Hf3TiIn [Imm2]; optB88-vdW (remark: doubtful: it includes the strain energy of another functional's geometry); Ti4In–Hf4In mixing energy (Immm endmembers as reference): 7.934 meV atom⁻¹